hexagonal LiBeSb (P63mc); r2SCAN+rVV10; net magnetic moment μ: 0.00 μB/atom
tetragonal Ba2Rh2Si2Bi (I4/mmm); r²SCAN; net magnetic moment μ: 0.00 μB/atom
tetragonal Th2AlH4 (I4/mcm); r2SCAN+rVV10; net magnetic moment μ: 0.00 μB/atom
NbBr3 (P63/mcm); r2SCAN+rVV10; net magnetic moment μ: 0.00 μB/atom